* H_i in a-In-Ga-Sn-O (In:Ga:Sn = 4:1:1), 155-atom sample no. 2: HSE06 + transition-state theory with r2SCAN prefactors (remark: a learned potential made the glass; the activation energy is too high, to judge by measurements on In-Ga-Zn oxides) common logarithm of the defect's diffusion coefficient in cm² s⁻¹, charge state +1, 100 °C -17.2, common logarithm of the defect's diffusion coefficient in cm² s⁻¹, charge state +1, 200 °C -14.0, common logarithm of the defect's diffusion coefficient in cm² s⁻¹, charge state +1, 300 °C -11.9, common logarithm of the defect's diffusion coefficient in cm² s⁻¹, charge state +1, 400 °C -10.5
* interstitial H in amorphous In-Ga-Zn oxide (In:Ga:Zn = 3:1:2), 168-atom sample no. 3: DD-PBE0 + transition-state theory with r2SCAN prefactors (remark: a learned potential made the glass; the activation energy is too high, to judge by measurements; corrected for the glass's own relaxation) common logarithm of the defect's diffusion coefficient in cm² s⁻¹, charge state +1, 100 °C -18.4, common logarithm of the defect's diffusion coefficient in cm² s⁻¹, charge state +1, 200 °C -14.7, common logarithm of the defect's diffusion coefficient in cm² s⁻¹, charge state +1, 300 °C -12.3, common logarithm of the defect's diffusion coefficient in cm² s⁻¹, charge state +1, 400 °C -10.7
* V_O defect in amorphous In-Ga oxide, In/Ga = 1/2, 180-atom sample no. 4: HISS + transition-state theory with r2SCAN prefactors (remark: a learned potential made the glass; not checked against measurements; corrected for the glass's own relaxation) log10 of the defect diffusion coefficient in cm²/s at 100 °C, with the Fermi level at the CBM and trapping at charge 0 -26.0
* H interstitial in an amorphous In-W mixed oxide (In:W = 5:1 by moles of metal), 165-atom sample no. 3: HSE06 + transition-state theory with r2SCAN prefactors (remark: a learned potential made the glass; the activation energy is too high, to judge by measurements on In-Ga-Zn oxides) common logarithm of the defect's diffusion coefficient in cm² s⁻¹, charge state +1, 100 °C -16.8, common logarithm of the defect's diffusion coefficient in cm² s⁻¹, charge state +1, 200 °C -13.5, common logarithm of the defect's diffusion coefficient in cm² s⁻¹, charge state +1, 300 °C -11.5, common logarithm of the defect's diffusion coefficient in cm² s⁻¹, charge state +1, 400 °C -10.1
* H interstitial in an amorphous Ga-Zn mixed oxide (Ga:Zn = 1:2 by moles of metal), 156-atom sample no. 1: DD-PBE0 + transition-state theory with r2SCAN prefactors (remark: a learned potential made the glass; the activation energy is too high, to judge by measurements) log10 of the defect diffusion coefficient in cm²/s at 100 °C, with the Fermi level at the CBM and trapping at charge -1 -23.8, log10 of the defect diffusion coefficient in cm²/s at 200 °C, with the Fermi level at the CBM and trapping at charge -1 -18.9, log10 of the defect diffusion coefficient in cm²/s at 300 °C, with the Fermi level at the CBM and trapping at charge -1 -15.6, log10 of the defect diffusion coefficient in cm²/s at 400 °C, with the Fermi level at the CBM and trapping at charge -1 -13.4
* H_i in amorphous InGaZnO4 generated with a cooling rate of 270 K/ps, 168-atom sample no. 8: HSE06 (relaxed in HSE06) + transition-state theory with r2SCAN prefactors (remark: a learned potential made the glass; the activation energy is too high, to judge by measurements) common logarithm of the defect's diffusion coefficient in cm² s⁻¹, charge state +1, 100 °C -15.8, common logarithm of the defect's diffusion coefficient in cm² s⁻¹, charge state +1, 200 °C -12.8
* interstitial H in amorphous In-Ga oxide (In:Ga = 1:1), mean over samples: r2SCAN + transition-state theory (remark: a learned potential made the glass; the activation energy is too high, to judge by measurements) common logarithm of the defect's diffusion coefficient in cm² s⁻¹, charge state +1, 100 °C -18.7, common logarithm of the defect's diffusion coefficient in cm² s⁻¹, charge state +1, 200 °C -15.0, common logarithm of the defect's diffusion coefficient in cm² s⁻¹, charge state +1, 300 °C -12.7, common logarithm of the defect's diffusion coefficient in cm² s⁻¹, charge state +1, 400 °C -11.0
* H_int in a-InGaSnZnO, In:Ga:Sn:Zn = 2:1:1:2, 145-atom sample no. 2: HISS + transition-state theory with r2SCAN prefactors (remark: a learned potential made the glass; the activation energy is too high, to judge by measurements on In-Ga-Zn oxides) common logarithm of the defect's diffusion coefficient in cm² s⁻¹, charge state +1, 100 °C -19.1, common logarithm of the defect's diffusion coefficient in cm² s⁻¹, charge state +1, 200 °C -15.3, common logarithm of the defect's diffusion coefficient in cm² s⁻¹, charge state +1, 300 °C -12.9, common logarithm of the defect's diffusion coefficient in cm² s⁻¹, charge state +1, 400 °C -11.2
* interstitial H in amorphous In-Sn-Zn oxide (In:Sn:Zn = 4:1:1), 150-atom sample no. 1: HSE06 + transition-state theory with r2SCAN prefactors (remark: a learned potential made the glass; the activation energy is too high, to judge by measurements on In-Ga-Zn oxides) common logarithm of the defect's diffusion coefficient in cm² s⁻¹, charge state +1, 100 °C -16.1, common logarithm of the defect's diffusion coefficient in cm² s⁻¹, charge state +1, 200 °C -12.9, common logarithm of the defect's diffusion coefficient in cm² s⁻¹, charge state +1, 300 °C -10.9, common logarithm of the defect's diffusion coefficient in cm² s⁻¹, charge state +1, 400 °C -9.5
* interstitial H in amorphous In-Ge oxide (In:Ge = 5:1), 155-atom sample no. 6: HSE06 (relaxed in HSE06) + transition-state theory with r2SCAN prefactors (remark: a learned potential made the glass; the activation energy is too high, to judge by measurements on In-Ga-Zn oxides) common logarithm of the defect's diffusion coefficient in cm² s⁻¹, charge state +1, 100 °C -15.5, common logarithm of the defect's diffusion coefficient in cm² s⁻¹, charge state +1, 200 °C -12.3, common logarithm of the defect's diffusion coefficient in cm² s⁻¹, charge state +1, 300 °C -10.5, common logarithm of the defect's diffusion coefficient in cm² s⁻¹, charge state +1, 400 °C -9.2